Computed values

Formula & Symmetry & System & Functional & Remark & Result & lab value \\
\hline
FeMgLiO3 & Imm2 & -1.5% uniaxial strain along [001] & DFT (PBEsol) & doubtful: it relaxed to a cell whose proportions differ from the given one's by over 8% & orientationally averaged effective hole mass (harmonic average) 1.531 m_e; maximum local spin moment 3.805 μ_B; strain energy 1.500 meV/atom; σ_uniaxial (tensile > 0) -3.356 GPa & - \\
BiMnNa & P4/nmm & - & r2SCAN meta-GGA & - & orientationally averaged effective hole mass (harmonic average) 0.284 m_e; maximum local spin moment 4.213 μ_B & ordered moment = 4.58 μB (PbFCl type, for Mn, extrapolated to 0 K) \\
BiN9 & R-3 & - & DFT-LDA & - & orientationally averaged effective hole mass (harmonic average) 2.358 m_e & - \\
pyrite-type SnO2 & Pa-3 & +1.12% shear strain between [110] and [001] & r2SCAN meta-GGA & doubtful & orientationally averaged effective hole mass (harmonic average) 2.189 m_e & - \\
Ag3ScAs2O8 & C2/m & +1.6% biaxial strain in the (100) plane & DFT (PBEsol) & doubtful & orientationally averaged effective hole mass (harmonic average) 3.051 m_e & - \\
SrMgSCl2 & P2/m & - & rev-vdW-DF2 & - & orientationally averaged effective hole mass (harmonic average) 1.099 m_e & - \\
ordered W0.5Mo0.5S0.5Se1.5 & Pm & - & GFN1-xTB (tight binding) & doubtful: it relaxed to a cell whose proportions differ from the given one's by over 8% & orientationally averaged effective hole mass (harmonic average) 1.078 m_e & - \\
Pb5SSe4 & Immm & - & MGGAC & doubtful & orientationally averaged effective hole mass (harmonic average) 0.152 m_e & - \\
ZnBaS2O8 & P-3 & - & TASK & - & orientationally averaged effective hole mass (harmonic average) 1.847 m_e & - \\
ordered Ba0.8Ca0.2Te & R-3m & - & r2SCAN meta-GGA & - & orientationally averaged effective hole mass (harmonic average) 0.505 m_e & - \\
ZnHF & Pmn21 & on the lattice of MgHF & TASK & - & orientationally averaged effective hole mass (harmonic average) 0.651 m_e; median optical excitation energy 8.272 eV & - \\
ordered Sn0.625Ge0.375O & P4mm & +1.5% biaxial strain in the (001) plane, other dimensions held & DFT-LDA & - & orientationally averaged effective hole mass (harmonic average) 1.823 m_e & - \\